First-principles data

When cobalt aluminide (space group No. 221) (relaxed (110)[001] shear, constant hydrostatic P = 4 GPa, stress and strain measured from the pressurized state) is calculated with r²SCAN (remark: run without spin, though a magnetic state lies lower at the highest stress), the enthalpy of deformation (1.4% strain in shear) is 1.1 meV atom⁻¹, the enthalpy of deformation (3.5% strain in shear) is 7.2 meV atom⁻¹, the enthalpy of deformation (7% strain in shear) is 28.7 meV atom⁻¹, the enthalpy of deformation (10.5% strain in shear) is 63.1 meV atom⁻¹, the enthalpy of deformation (14% strain in shear) is 108.4 meV atom⁻¹ and the enthalpy of deformation (17.5% strain in shear) is 162.5 meV atom⁻¹.